According to r2SCAN+rVV10, a surface Hf atom (bonded to 5 O and 2 F, and to F of the adsorbate; 1.4 Å below the adsorbate-free surface's top heavy atom) beside intact adsorbed BF3 on fluorinated monoclinic HfO2(001), with 7.6 bridging F per nm² (coverage 0.95 per nm²) (remark: one of several forms of this termination; the surface is metastable, as it has a lower form) has a shortest bond length Hf-O of 2.03 Å, a longest bond length Hf-O of 2.30 Å, a shortest bond length Hf-F of 2.07 Å, a longest bond length Hf-F of 2.13 Å and a bond length Hf-F (to the adsorbate) of 2.30 Å.